Computed values

Compound & Symmetry & Theory & Remark & Net magnetic moment [μB per atom] \\
\hline
Si & Ia-3 & DFT-r2SCAN & - & 0.00 \\
ScTc2 & Fd-3m & DFT-r2SCAN & - & 0.00 \\
CaYIr3Ga & R3m & DFT-r2SCAN & - & 0.00 \\
CaRhIr & Imma & DFT-r2SCAN & - & 0.00 \\
Ir2Pt3P10 & Pc & DFT-r2SCAN & - & 0.00 \\
Cu$_{10}$Mg$_{5}$Hf$_{3}$Ti$_{2}$O$_{20}$ & C2/m & DFT-HSE06 & - & 0.00 \\
inverse spinel Mg$_{2}$SnO$_{4}$ & Imma & DFT-r2SCAN & - & 0.00 \\
HfP$_{2}$O$_{7}$ & P2$_{1}$2$_{1}$2$_{1}$ & DFT-r2SCAN & - & 0.00 \\
Na$_{2}$Nd$_{3}$Te$_{2}$Se$_{3}$ & R3m & DFT-r2SCAN & 4f moments left out & 0.00 \\
HgCdI$_{4}$ & P$\bar{1}$ & DFT-r2SCAN & - & 0.00 \\
Cs$_{2}$RbKHf$_{2}$Mo$_{2}$N$_{8}$ & Pca2$_{1}$ & DFT-HSE06 & - & 0.00 \\
LiGeB$_{6}$ & Cmce & DFT-r2SCAN & - & 0.00 \\
2H-CuScO$_{2}$ & P6$_{3}$/mmc & DFT-r2SCAN & - & 0.00 \\
AcPd & Pm$\bar{3}$m & DFT-r2SCAN & - & 0.00 \\
HgS & I4$_{1}$/acd & r2SCAN+rVV10 & - & 0.00 \\
CaTi3O7 & C2/c & r2SCANh & - & 0.00 \\